At the HSE06 level, SrLa3Ag2Zn2 in Cm, no. 8 (remark: doubtful: the cell and its end members may not have kept one structure) shows a mixing enthalpy with respect to Amm2 Sr2AgZn and Amm2 La2AgZn of 5.370 meV atom⁻¹.